Hg3CdS4 [I-42m] | r2SCAN+rVV10 | ΔEf: -0.34 eV/atom
Ag₂CaGeTe₄ [No. 121] | HSE06 | ΔEf: -0.52 eV/atom
cubic perovskite NbSrO₃ | r2SCAN | ΔEf: -3.09 eV/atom
Al₂ZnCa₃Si₃ [No. 189] | r2SCAN | ΔEf: -0.48 eV/atom
1T-CrTe₂ | r2SCAN | ΔEf: -0.37 eV/atom
BeMg₃Se₄ [No. 121] | HSE06 | ΔEf: -1.26 eV/atom
Be₃TeSe₂ [No. 36] | r2SCAN+rVV10 | ΔEf: -0.75 eV/atom
Be₅Si₂N₆ [No. 5] | HSE06 | ΔEf: -1.22 eV/atom